formula, system, theory, remark, QTAIM charge of the attacked Mg center [e], partial charge (Bader) on the leaving O [e], Bader charge on the N atom of the molecule [e], Bader charge q(H) of the transferred atom [e]
MgSiO3 (amorphous), "reaction Mg-O + NH3 → Mg-NH2 + H-O of one molecule with one Mg-O bond, one typical bond of length 2.09 Å, attacked Mg linked to 5 O, leaving O linked to 1 Si and 3 Mg making 91°, 95° and 104° with the bond, molecule in place, unreacted", r2SCAN+rVV10, a learned potential made the glass; other bonds change too, 1.69, -1.65, -1.46, 0.44